DFT results

Crystal, Space group, System, Method, Remark, Result
Cs3VO2S2, Imm2, -, HISS, -, electron effective mass 1.62 m_e
Zr3Ru4Ga, R-3m, "neutral Ru_Zr (8-fold site), 32-atom supercell", DFT (r2SCAN), -, average outward displacement of the defect's nearest neighbors -0.038 Å; max. displacement of host atoms 0.045 Å
Cr4Hf2Ge5, Ibam, "neutral V_Hf, 44-atom supercell", DFT (r2SCAN), doubtful, density of states within about 0.4 eV of the Fermi energy 0.609 states/eV per atom; spin polarization P close to the Fermi level 15.59 %; total magnetic moment per cell 18.15 Bohr magnetons; largest local magnetic moment (spin contribution) 2.576 Bohr magnetons
Sn4Ge9Si3, P1, "neutral V_Si (next to 3 Ge and 1 Sn), 32-atom supercell", DFT (r2SCAN), -, calculated HOMO-LUMO gap 0.000 eV
InGa3Se4, -, "neutral V_Ga (site 1 of 3) in a sheet, 32-atom supercell", r2SCAN+rVV10, doubtful, total magnetic moment per cell 0.000 Bohr magnetons; largest local magnetic moment (spin contribution) 0.000 Bohr magnetons
Ca2LaZn2Ga2(11-20) surface, R-3m, slab thickness = 11.1 Å, SG4, -, calculated band-gap energy 0.0 eV
HgZn3S4(11-20) surface, P3m1, slab thickness = 9.6 Å, EV93, -, E_vac − E_VBM 5.6 eV
MnFeGe(100) surface, Pnma, slab thickness = 12.8 Å, hybrid DFT (HSE06), -, work function Φ 3.4 eV
Mn2Fe9Co5, P4/mmm, "neutral V_Mn (site 2 of 2), 32-atom host supercell, chemical potentials taken from the elemental phases", DFT (r2SCAN), -, E_f 1.7 eV
Pb5SSe3Te, Cm, "neutral Pb_Se (site 3 of 3), 30-atom supercell", DFT (LDA), -, total magnetic moment per cell 0.001 Bohr magnetons; largest local magnetic moment (spin contribution) 0.000 Bohr magnetons
Sb4Te3, R-3m, -, HSE12s, "doubtful: the k-points may have missed a band edge, or a crossing of bands", calculated HOMO-LUMO gap 0.044 eV
Ca2Au4SO7, P1, middle dopant–dopant configuration, DFT (PBEsol), -, binding energy Eb of the defect pair (negative for attraction) -0.069 eV
CaSn2S5, Pmmn, "neutral V_Ca, 32-atom supercell", PBEsol+D3(BJ), -, total magnetic moment per cell 2 Bohr magnetons; largest local magnetic moment (spin contribution) 0.457 Bohr magnetons
SrNi2Ga2(100) surface, P4/nmm, slab thickness = 6.3 Å, DFT (r2SCAN), -, work function Φ 3.5 eV
Be2SnGeP4, I-4, -, DD-r2SCANH, -, calculated maximum gap around the Fermi energy 1.625 eV; calculated HOMO-LUMO gap 1.625 eV
CdHg4Te5, I-4, "As_Te (next to 4 Hg), site fraction 1/15", rVV10, doubtful: it includes the strain energy of another functional's geometry, substitution energy 0.9 eV